Computed values

## Cr$_{2}$O(PO$_{4}$) (C2/c, no. 15)
r2SCAN+U results
remark: without scattering by spins
a-axis lattice thermal conductivity κ$_{lat}$ at 300 K (r2SCAN+U, phonon BTE): 9.31 W/m·K
lattice thermal conductivity along the b axis at 300 K (BTE, r2SCAN+U): 5.03 W/m·K
lattice thermal conductivity along the c axis at 300 K (BTE, r2SCAN+U): 6.27 W/m·K
maximum directional κ$_{L}$ at 300 K from the r2SCAN+U phonon Boltzmann transport equation: 9.35 W/m·K
average κ$_{L}$ at 300 K without isotope scattering (r2SCAN+U, phonon BTE): 6.69 W/m·K

## Ba2CrNbO6 (P63/mmc)
r2SCAN+U results
remark: without scattering by spins
a-axis lattice thermal conductivity κ$_{lat}$ at 300 K (r2SCAN+U, phonon BTE): 5.24 W/m·K
lattice thermal conductivity along the b axis at 300 K (BTE, r2SCAN+U): 5.24 W/m·K
lattice thermal conductivity along the c axis at 300 K (BTE, r2SCAN+U): 4.86 W/m·K
maximum directional κ$_{L}$ at 300 K from the r2SCAN+U phonon Boltzmann transport equation: 5.24 W/m·K
average κ$_{L}$ at 300 K without isotope scattering (r2SCAN+U, phonon BTE): 5.17 W/m·K